DFT results

According to r2SCAN, Cu incorporated on the Ni sublattice in niobium nickel selenide (NbNi3Se4) [P-43m] (substitution level 1/12) has a substitution energy E_sub of -0.1 eV.
According to r2SCAN, BaPtO3 (barium platinate) [P6_3mc] has a cell volume per atom of 16 Å³ per atom.